First-principles data

We ran HSE06 on r2SCAN+rVV10 geometries on Y-doped antipolar orthorhombic Pbca HfO<sub>2</sub> with 6.25% Y on the cation sites and 1.56% charge-compensating O vacancies on the O sites (epitaxially strained to the (001) plane of the polar phase at +3% biaxial strain, in its own lowest-energy orientation, single Hf<sub>30</sub>Y<sub>2</sub>O<sub>63</sub> SQS) (remark: not checked against measurements) and found that its energy of the highest filled state with respect to the polar Pca2_1 film's, with the anions as the alignment reference is 0.01 eV and its conduction band edge relative to that of the polar Pca21 film, with levels aligned at the anions is 0.45 eV.